Calculated properties

When a free-standing (111) slab of polar orthorhombic (Pca21) ZrO2 with 2 cation layers (polar axis along c, 4 H2O adsorbed on each surface per 46 Å² cell) is calculated with one-shot HSE06 on r2SCAN+rVV10 orbitals and geometries (remark: not checked against measurements; includes the effect of the field from its faces' net charge), the excess energy per surface area (mean of both faces, relative to the crystal and free H2O at 0 K) is -0.186 J/m² and the energy relative to the bulk monoclinic (P21/c) phase and free H2O at 0 K is -70.5 meV per cation.

We ran LDA on r2SCAN+rVV10 geometries on a free-standing (111) slab of polar orthorhombic (Pca21) Hf0.5Zr0.5O2 with 5 cation layers (alternating hafnium and zirconium planes, polar direction c, 1 by 2 cell of area 91 Å² in which the positive face gains 3 OH⁻ and the negative face gains 3 H⁺) (remark: not checked against measurements; includes the effect of the field from its faces' net charge) and found that its excess energy per surface area (mean of both faces, relative to the crystal and free H2O at 0 K) is 1.000 J/m², its energy relative to the bulk monoclinic (P21/c) phase and free H2O at 0 K is 326.6 meV per cation and its energy change from the bare film (per pair of charges put on the faces, taking up H2O, negative if favorable) is -2.230 eV.